DFT results

formula  space group  method  phonon energy below which half of the resistivity at 77 K lies [meV]
C<sub>3</sub>O<sub>2</sub>Zr<sub>6</sub>  C2/m, monoclinic  r²SCAN  22
AuCu3-type In<sub>3</sub>Y  Pm-3m, cubic  r²SCAN  11
Mn5Si3-type Si<sub>3</sub>Y<sub>5</sub>  -  r²SCAN  10
IrSn<sub>2</sub>  Fm-3m, cubic  r²SCAN  11
AlLa  Cmcm, orthorhombic  r²SCAN  11
HfTi2N  Cmmm  PBEsol+SOC  17
SnSr  Cmcm, orthorhombic  r²SCAN  11
LaNiSn<sub>2</sub>Zn  P4/nmm, tetragonal  r²SCAN  9.3